- zincblende gallium phosphide (F$\bar{4}$3m), Ga-on-P antisite, charge 0, spin 1, about C3v symmetry, nucleus: Ga with 1 Ga at 2.35 Å and 3 P at 2.36 to 2.37 Å, 2.35 Å from the atom with the most spin: r2SCAN on HSE06 geometries (remark: the ground state is unsure) net spin within the atom's Voronoi cell 0.001 electrons
- IrO$_2$ (iridium oxide) (P4$_2$/mnm), Ge-for-Ir substitution, Δμ$_i$ ≤ 0 and vacancy E$_f$ ≥ 0 as the only bounds on the rich limits, no limits from other compounds: RPBE on r2SCAN geometries (remark: not checked against measurements) Ge impurity formation energy in the Ir-rich limit, referenced to bulk Ge -1.99 eV, Ge impurity formation energy in the O-rich limit, referenced to bulk Ge -3.82 eV